First-principles data

| Crystal | Space group | Method | Result |
|---|---|---|---|
| Mg3Ru3Ge2Si | P-62m | r2SCAN | average QTAIM atomic volume of Mg 5.2 Å³; average QTAIM atomic volume of Ru 21.2 Å³; average QTAIM atomic volume of Ge 21.4 Å³; average QTAIM atomic volume of Si 12.2 Å³ |
| C36H30N4 | P-1 | r2SCAN+rVV10 | average QTAIM atomic volume of C 9.6 Å³; average QTAIM atomic volume of H 6.9 Å³; average QTAIM atomic volume of N 23.0 Å³ |
| InSnVCl6 | P312, No. 149 | r2SCAN+U+rVV10 | average QTAIM atomic volume of In 30.8 Å³; average QTAIM atomic volume of Sn 22.2 Å³; average QTAIM atomic volume of V 9.5 Å³; average QTAIM atomic volume of Cl 32.0 Å³ |
| Ba3BN3 | P4/mmm, No. 123 | r2SCAN | average QTAIM atomic volume of Ba 26.6 Å³; average QTAIM atomic volume of B 4.1 Å³; average QTAIM atomic volume of N 21.3 Å³ |
| Bi2Cu2O2TeSe | P4mm, No. 99 | r2SCAN | average QTAIM atomic volume of Bi 19.5 Å³; average QTAIM atomic volume of Cu 13.7 Å³; average QTAIM atomic volume of O 12.6 Å³; average QTAIM atomic volume of Te 30.7 Å³; average QTAIM atomic volume of Se 25.2 Å³ |
| Ca2Pt3Sn5 | Pnma | r2SCAN | average QTAIM atomic volume of Ca 13.6 Å³; average QTAIM atomic volume of Pt 26.6 Å³; average QTAIM atomic volume of Sn 22.6 Å³ |
| C7H7N3O | P21/c, No. 14 | r2SCAN+rVV10 | average QTAIM atomic volume of C 9.6 Å³; average QTAIM atomic volume of H 5.5 Å³; average QTAIM atomic volume of O 16.8 Å³; average QTAIM atomic volume of N 12.3 Å³ |
| BaNiSi | P4/nmm, No. 129 | r2SCAN+rVV10 | average QTAIM atomic volume of Ba 40.0 Å³; average QTAIM atomic volume of Ni 15.0 Å³; average QTAIM atomic volume of Si 24.5 Å³ |
| Ta6CoRh5 | Immm, No. 71 | r2SCAN | average QTAIM atomic volume of Ta 13.9 Å³; average QTAIM atomic volume of Co 13.6 Å³; average QTAIM atomic volume of Rh 17.5 Å³ |
| Tb3CuGeSe7 | P63, No. 173 | r2SCAN | average QTAIM atomic volume of Tb 17.1 Å³; average QTAIM atomic volume of Cu 14.4 Å³; average QTAIM atomic volume of Ge 14.3 Å³; average QTAIM atomic volume of Se 28.9 Å³ |
| ZrZnIn2 | P4/mmm, No. 123 | r2SCAN | average QTAIM atomic volume of Zr 16.6 Å³; average QTAIM atomic volume of Zn 18.1 Å³; average QTAIM atomic volume of In 22.6 Å³ |
| BaSr2RhO6 | P21/c | r2SCAN | average QTAIM atomic volume of Ba 23.2 Å³; average QTAIM atomic volume of Sr 17.1 Å³; average QTAIM atomic volume of Rh 9.7 Å³; average QTAIM atomic volume of O 14.7 Å³ |
| ordered Mg0.5Zn0.5Au | P63/mmc, No. 194 | r2SCAN | average QTAIM atomic volume of Mg 6.2 Å³; average QTAIM atomic volume of Au 25.5 Å³; average QTAIM atomic volume of Zn 14.1 Å³ |
| FrCoAmSe3 | Cmcm, No. 63 | r2SCAN+rVV10 | average QTAIM atomic volume of Fr 42.1 Å³; average QTAIM atomic volume of Co 14.3 Å³; average QTAIM atomic volume of Am 20.4 Å³; average QTAIM atomic volume of Se 35.6 Å³ |
| Ti5Si2P | I4/mcm, No. 140 | r2SCAN | average QTAIM atomic volume of Ti 11.6 Å³; average QTAIM atomic volume of Si 19.6 Å³; average QTAIM atomic volume of P 22.4 Å³ |
| Mg17AuAl11 | Cm, No. 8 | r2SCAN | average QTAIM atomic volume of Mg 8.1 Å³; average QTAIM atomic volume of Au 44.0 Å³; average QTAIM atomic volume of Al 35.0 Å³ |
| CrTi(PO4)2 | P1, No. 1 | r2SCAN+U | average QTAIM atomic volume of Cr 10.5 Å³; average QTAIM atomic volume of Ti 7.2 Å³; average QTAIM atomic volume of P 2.8 Å³; average QTAIM atomic volume of O 15.3 Å³ |
| V2CrPd6 | Fmmm | r2SCAN | average QTAIM atomic volume of V 10.4 Å³; average QTAIM atomic volume of Cr 10.9 Å³; average QTAIM atomic volume of Pd 16.6 Å³ |
| CsHgInF6 | Imma, No. 74 | r2SCAN | average QTAIM atomic volume of Cs 41.5 Å³; average QTAIM atomic volume of Hg 19.0 Å³; average QTAIM atomic volume of In 11.0 Å³; average QTAIM atomic volume of F 16.8 Å³ |
| BaRh5As2 | Immm | r2SCAN | average QTAIM atomic volume of Ba 22.7 Å³; average QTAIM atomic volume of Rh 17.4 Å³; average QTAIM atomic volume of As 14.8 Å³ |
| Na3Pa2NpN6 | C2/m, No. 12 | r2SCAN | average QTAIM atomic volume of Na 9.2 Å³; average QTAIM atomic volume of Pa 17.5 Å³; average QTAIM atomic volume of Np 16.8 Å³; average QTAIM atomic volume of N 17.5 Å³ |
| MgPd2Cu | I4/mmm, No. 139 | r2SCAN | average QTAIM atomic volume of Mg 5.2 Å³; average QTAIM atomic volume of Pd 19.7 Å³; average QTAIM atomic volume of Cu 12.3 Å³ |
| Ca6Au2S | P21/c, No. 14 | r2SCAN | average QTAIM atomic volume of Ca 19.5 Å³; average QTAIM atomic volume of Au 62.5 Å³; average QTAIM atomic volume of S 33.1 Å³ |
| NbFeRh6 | P4/mmm, No. 123 | r2SCAN | average QTAIM atomic volume of Nb 11.7 Å³; average QTAIM atomic volume of Fe 10.1 Å³; average QTAIM atomic volume of Rh 15.0 Å³ |
| BaAu2P4 | Fddd | r2SCAN | average QTAIM atomic volume of Ba 26.8 Å³; average QTAIM atomic volume of Au 26.2 Å³; average QTAIM atomic volume of P 21.0 Å³ |
| ordered Hf1.5Zr0.5SnC | P3m1, No. 156 | r2SCAN | average QTAIM atomic volume of Hf 13.8 Å³; average QTAIM atomic volume of Zr 14.2 Å³; average QTAIM atomic volume of Sn 27.8 Å³; average QTAIM atomic volume of C 14.4 Å³ |
| NiTe4O12 | P1, No. 1 | r2SCAN+U | average QTAIM atomic volume of Ni 8.6 Å³; average QTAIM atomic volume of Te 10.0 Å³; average QTAIM atomic volume of O 13.4 Å³ |
| Y3ScGa2 | Ibam, No. 72 | r2SCAN | average QTAIM atomic volume of Y 19.9 Å³; average QTAIM atomic volume of Sc 15.2 Å³; average QTAIM atomic volume of Ga 38.8 Å³ |
| Ca2Cu5Zn5 | Pmmm, No. 47 | r2SCAN | average QTAIM atomic volume of Ca 13.7 Å³; average QTAIM atomic volume of Cu 16.6 Å³; average QTAIM atomic volume of Zn 15.9 Å³ |
| Hf2MoAg | P4/mmm, No. 123 | r2SCAN | average QTAIM atomic volume of Hf 15.6 Å³; average QTAIM atomic volume of Mo 21.8 Å³; average QTAIM atomic volume of Ag 22.9 Å³ |
| TaFe | R-3m, No. 166 | r2SCAN | average QTAIM atomic volume of Ta 16.0 Å³; average QTAIM atomic volume of Fe 13.1 Å³ |
| Sc5Cu4Au | P4/mmm, No. 123 | r2SCAN | average QTAIM atomic volume of Sc 11.5 Å³; average QTAIM atomic volume of Cu 22.4 Å³; average QTAIM atomic volume of Au 27.2 Å³ |